Computed values

formula & space group & functional & result \\
\hline
ordered Sr$_{1.5}$Ca$_{0.5}$MnTiO$_6$ & #35 & r2SCAN+U & volume 11.3 Å³ per atom \\
Y2Ni4RuGa3 & P-4m2 & DFT (r2SCAN) & resistivity times mean free path along worst axis 46.9 ×10⁻¹⁶ Ω m²; spin polarisation of current 2 % \\